Simulation summary

According to r2SCAN+rVV10, sphalerite-type GaN with Sr and Ti occupying 16.7% and 16.7% of the cation sublattice, respectively (relaxed lattice parameters and positions (zero stress), one Ga32Sr8Ti8N48 SQS, no configurational averaging) has an average Bader charge per Ga atom of 1.60 e, an average Bader charge per Ti atom of 2.01 e, an average Bader charge per Sr atom of 1.45 e and an average Bader charge per N atom of -1.65 e.
According to DFT (r2SCAN), an In atom (bonded to 4 O; to 5 O without the defect; 2.60 Å from the defect) at an O vacancy (charge +2; the missing O was bonded to 1 In and 3 Zn; nearest metals Zn at 2.2 Å, Zn at 2.2 Å, In at 2.6 Å, Zn at 2.6 Å and Zn at 3.5 Å) in non-crystalline In-Zn oxide of metal composition In:Zn = 1:3 (remark: such values missed their lab check, which had only other elements; a learned potential made the glass) has a ¹¹⁵In quadrupole coupling C_Q (eQV_zz/h) of -292 MHz and a η (EFG) of 0.38.
At the r2SCAN with semicore states level, an O atom (bonded to 2 In and 2 Zn at 1.94 to 2.59 Å) in a-InGaZnO (In:Ga:Zn = 2:1:3) (pristine structure from quench run 5) (remark: such values missed their lab check; a learned potential made the glass) shows a ¹⁷O quadrupolar coupling constant C_Q of -1.79 MHz.
According to DFT (r2SCAN), the Y–vacancy complex (Y_Ca–V_F) in calcium fluoride (space group Fm-3m, cubic) (net charge 0 e) has an average net Bader charge of 3 fluorine atoms at a distance of 2.3 Å from the defect centre of -0.86 e, an average net Bader charge of 3 calcium atoms at a distance of 2.9 Å from the defect centre of 1.59 e, an average net Bader charge of 3 fluorine atoms at a distance of 2.9 Å from the defect centre of -0.85 e, an average net Bader charge of 3 fluorine atoms at a distance of 3.5 Å from the defect centre of -0.87 e, a Bader effective charge of an individual F atom at a distance of 3.6 Å from the defect center of -0.85 e and an average net Bader charge of 2 fluorine atoms at a distance of 4.0 Å from the defect centre of -0.85 e.
At the r2SCAN+rVV10 with HSE06 band edges level, La on Mo's site in 2H-MoTe2 (space group P63/mmc) (in the growth that favours it most, with chemical potentials relative to the elements of -4.19 eV for La and -0.2 eV for Mo) (remark: the defect may not keep this charge in a larger cell; not checked against measurements) shows a formation energy at the VBM for charge state +1 of 4.20 eV.
According to DFT (r2SCAN), interstitial Ta in monoclinic HfO2 (space group P21/c) (in its lowest form at each charge) (remark: the supercell may bias an open shell's anisotropy; not checked against measurements) has a strain derivative of the formation energy in charge state 0 under tensile biaxial strain in the (001) plane of -248 meV/% and a formation energy change per unit tensile strain under [100] uniaxial stress, defect charge 0 of -115 meV/%.
At the r2SCAN+rVV10 level, the reaction C2H5* → H* + C2H4(g) (β-hydride elimination; the group's β H atom goes to the Ge atom that bore the alkyl) at the two atoms of one dimer (Ge-C2H5 and Ge-H) on H-terminated Ge(001)-(2×1) except at the reaction site (2.56 nm² simulation cell) (remark: other bonds change too) shows a d(H–Ge) at the TS (bond formed) of 2.17 Å, a TS bond length of the C–H bond that is cleaved of 1.72 Å, a transition-state interatomic distance of the Ge–C bond broken in the reaction, smaller of two values of 2.87 Å, a transition-state interatomic distance of the Ge–C bond broken in the reaction, larger of two values of 3.30 Å and a lower bound on the imaginary frequency of the transition state of 908 cm⁻¹.
At the RPBE ΔSCF on r2SCAN+rVV10 geometries level, an N atom (bonded to 2 C and Sn; N-C 1.43 to 1.44 Å, N-Sn 2.13 Å) of intact adsorbed Sn(NMe2)4 on clean (100) facet of the cubic polymorph of TaN (distorted structure) (surface coverage 0.65 nm⁻²) (remark: not checked against measurements; the thin slab distorts; the surface is metastable, as it has a lower form; the slab is probably too thin, so it may be 0.4 eV off; at best metastable, as a reacted form is lower) shows a vacuum-referenced N 1s binding-energy shift (using the adsorbate-free surface work function) relative to N bonded to 2 C and Sn in gaseous Sn(NMe2)4 of -1.44 eV.
According to optB88-vdW//rev-vdW-DF2, WF(ads) on Si-terminated t-WSi2(112) (O precoverage = 9.6 nm⁻²) (periodic surface cell of 1.24 square nanometres) (remark: the same calculation in rev-vdW-DF2 missed its lab check on clean surfaces; the surface itself rearranges; the layer rearranges into a lower form than its reference; an adsorbed state may be short-lived; the search may have missed a lower arrangement of the layer; may include a further rebuilding of the surface) has a ΔE_f (vs. W(s), HF(g), H2(g)) of -0.29 eV and a change in adsorption energy relative to the clean surface (positive = weaker binding) of 0.59 eV.
At the r2SCAN+rVV10//rev-vdW-DF2 level, the reaction CH3C(O)2CHC(CH3)O* → CH3C(O)2CHC(CH2)O* + H* on Ir(100) (remark: not checked against measurements) shows a Δ_rE for separately adsorbed species of -0.85 eV.
According to PBEsol ΔSCF on r2SCAN+rVV10 geometries, a surface O atom (bonded to Si, and to B of the adsorbate; 1.0 Å below the adsorbate-free surface's top heavy atom) beside intact adsorbed BCl3 on amorphous Si2N2O terminated with 1.7 NH2, 3.4 OH and 3.4 NH per nm² (surface coverage 0.85 nm⁻²) (remark: its lab check passed, but had no case like this; one small patch, and a learned potential made the glass; the surface is metastable, as it has a lower form; a bond of the surface opens) has an O 1s core-level binding energy (CLBE, from the surface's pre-adsorption vacuum level, aligned to one measured peak) of 536.01 eV and a XPS chemical shift of O 1s from the substrate component of -0.34 eV.
According to DFT (r2SCAN), W impurity at the Σ17 (410)/[001] symmetric tilt boundary of fcc Cu (substituted for Cu, areal solute concentration 1.26 atoms/nm²) has a nearest-neighbor W-Cu distance (shortest) of 2.62 Å, a Bader charge of the W solute of 0.64 e and a dilation normal to the GB plane relative to the clean GB of -0.02 Å.